First-principles data

When Mg4Pd2AgAu in R-3m is calculated with r2SCAN, the NN Mg–Au separation is 2.76 Å, the NN Mg–Pd separation is 2.77 Å and the NN Mg–Ag separation is 2.80 Å. When hexagonal Sc-Ni-Cu compound ScNi3Cu2 in P6/mmm is calculated with r2SCAN, the first-neighbor distance r(Ni–Ni) is 2.38 Å, the NN Ni–Cu separation is 2.40 Å and the NN Sc–Cu separation is 2.75 Å. When tetragonal BiGaRuO6 (bismuth gallium ruthenium oxide) in P42nm is calculated with r2SCAN, the NN Ru–O separation is 1.95 Å, the NN Ga–O separation is 1.97 Å and the NN Bi–O separation is 2.13 Å. When orthorhombic NaZnSiO3(OH) in P212121 is calculated with r2SCAN, the NN H–O separation is 1.01 Å, the NN Si–O separation is 1.62 Å, the NN Zn–O separation is 1.93 Å and the NN Na–O separation is 2.41 Å. We ran r²SCAN+rVV10 on RbSnSeS2 in P-1 and found that its first-neighbor distance r(Se–Se) is 2.38 Å, its NN Sn–S separation is 2.41 Å and its NN Rb–S separation is 3.35 Å. We ran r2SCAN on Ti13Ge3 in Pmm2 and found that its first-neighbor distance r(Ti–Ti) is 2.72 Å and its NN Ti–Ge separation is 2.73 Å. When orthorhombic La-Mg-Co compound LaMgCo2 in Amm2 is calculated with r2SCAN, the first-neighbor distance r(Co–Co) is 2.21 Å, the NN Mg–Co separation is 2.75 Å and the NN La–Co separation is 2.85 Å. We ran r2SCAN on monoclinic Sr5La6Ta4O24 (strontium lanthanum tantalum oxide) in C2/c and found that its NN Ta–O separation is 1.96 Å, its NN La–O separation is 2.28 Å and its NN Sr–O separation is 2.49 Å. When tetragonal Ti2CoPdCu2Al2 in P-4m2 is calculated with r2SCAN, the NN Ti–Co separation is 2.56 Å, the NN Ti–Cu separation is 2.56 Å, the NN Co–Al separation is 2.58 Å, the NN Cu–Al separation is 2.58 Å and the NN Pd–Al separation is 2.63 Å. When Cs(Cl2)(NO3)2 in P-1 is calculated with r2SCAN, the NN N–O separation is 1.24 Å, the first-neighbor distance r(Cl–Cl) is 2.02 Å and the NN Cs–O separation is 3.15 Å. When tetragonal Ca2Ir4ZnSi3 (calcium iridium zinc silicide) in P-4m2 is calculated with r2SCAN, the NN Ir–Si separation is 2.37 Å, the NN Ir–Zn separation is 2.46 Å and the NN Ca–Ir separation is 3.12 Å. When GaSbF6 in C2/m is calculated with r2SCAN, the NN Ga–F separation is 1.89 Å and the NN Sb–F separation is 2.20 Å. We ran r2SCAN on Rb2KNaH4 in Cmcm and found that its NN Na–H separation is 2.23 Å, its NN Rb–H separation is 2.76 Å and its NN K–H separation is 3.01 Å. We ran r2SCAN on Sr2Ag7In in P-4m2 and found that its first-neighbor distance r(Ag–Ag) is 2.71 Å, its NN Ag–In separation is 2.82 Å and its NN Sr–Ag separation is 3.35 Å. We ran r²SCAN+rVV10 on orthorhombic PbInI2Cl in Cmcm and found that its NN Pb–Cl separation is 2.92 Å, its NN In–Cl separation is 3.14 Å and its NN Pb–I separation is 3.21 Å. When monoclinic Mn4Ni4GeSi3 in Pm is calculated with r2SCAN, the NN Ni–Si separation is 2.23 Å, the NN Ni–Ge separation is 2.31 Å and the NN Mn–Si separation is 2.49 Å. We ran r²SCAN+rVV10 on monoclinic NpPuCl5 (neptunium plutonium chloride) in P21/m and found that its NN Np–Cl separation is 2.79 Å and its NN Pu–Cl separation is 2.85 Å. We ran r2SCAN on tetragonal W-Be compound WBe12 in I4/mmm and found that its first-neighbor distance r(Be–Be) is 2.10 Å and its NN W–Be separation is 2.52 Å. When orthorhombic Ca3Ni2Si3 (calcium nickel silicide) in Cmcm is calculated with r2SCAN, the NN Ni–Si separation is 2.30 Å and the NN Ca–Si separation is 2.93 Å. When tetragonal Y-Pt-Al compound YPtAl3 in I4mm is calculated with r2SCAN, the NN Pt–Al separation is 2.40 Å and the NN Y–Al separation is 3.13 Å. When triclinic C10H17Cl5ORuS2 in P-1 is calculated with r²SCAN+rVV10, the NN H–C separation is 1.09 Å, the NN C–O separation is 1.16 Å, the NN C–Cl separation is 1.77 Å, the NN C–S separation is 1.82 Å, the NN Ru–C separation is 1.82 Å and the NN Ru–Cl separation is 2.40 Å. When orthorhombic LiNdP4N8 in Pnma is calculated with r2SCAN, the NN P–N separation is 1.60 Å, the NN Li–N separation is 1.99 Å and the NN Nd–N separation is 2.49 Å. When rhombohedral Y-Sc-Au-Ga compound YScAu4Ga2 in R-3m is calculated with r2SCAN, the NN Sc–Au separation is 2.74 Å, the NN Au–Ga separation is 2.79 Å and the NN Y–Au separation is 2.97 Å. We ran r2SCAN on trigonal Hf4Sn2CN in P-3m1 and found that its NN Hf–C separation is 2.27 Å, its NN Hf–N separation is 2.27 Å and its NN Hf–Sn separation is 3.03 Å. We ran r2SCAN on hexagonal La-Ni-Ga compound LaNi2Ga9 in P6/mmm and found that its NN Ni–Ga separation is 2.28 Å and its NN La–Ga separation is 3.42 Å. When TlNi(BO3)2 in R-3 is calculated with r²SCAN+U, the NN B–O separation is 1.37 Å, the NN Ni–O separation is 1.98 Å and the NN Tl–O separation is 2.27 Å. When orthorhombic Sr-Mg-Pt-Ga compound SrMgPtGa2 in Imm2 is calculated with r2SCAN, the NN Pt–Ga separation is 2.49 Å, the NN Mg–Pt separation is 2.61 Å and the NN Sr–Ga separation is 3.32 Å. We ran r2SCAN on triclinic AgCuF5 (silver copper fluoride) in P-1 and found that its NN Cu–F separation is 1.88 Å and its NN Ag–F separation is 2.02 Å. When tetragonal Ca-Ag-Bi compound CaAgBi2 in P4/mmm is calculated with r²SCAN+rVV10, the NN Ag–Bi separation is 3.30 Å and the NN Ca–Bi separation is 3.30 Å. When rhombohedral Rb6CuF12 (rubidium copper fluoride) in R-3 is calculated with r2SCAN, the NN Cu–F separation is 1.91 Å, the first-neighbor distance r(F–F) is 1.97 Å and the NN Rb–F separation is 2.75 Å. When hexagonal Ba3Ru(CN)3 in P63/m is calculated with r2SCAN, the NN C–N separation is 1.23 Å, the NN Ru–C separation is 1.90 Å and the NN Ba–N separation is 2.74 Å. When Ni4Pt5Ag in P4/mmm is calculated with r2SCAN, the NN Ni–Pt separation is 2.59 Å and the first-neighbor distance r(Ag–Ag) is 2.73 Å.